Calculated properties

Within HSE06 on r2SCAN geometries, C on Si's site at the 30° Shockley partial in Si (Fd-3m) (Burgers vector 1/6⟨112⟩, line along ⟨110⟩, glide plane (111), core structure: glide set, with its core atoms paired along the line, one defect per 15.4 Å of line) (remark: not checked against measurements) is found to have a thermodynamically stable defect charge state at the core, midgap Fermi level of 0.00 e and a ground-state charge of the defect in bulk material away from the dislocation, EF at the middle of the band gap of 0.00 e.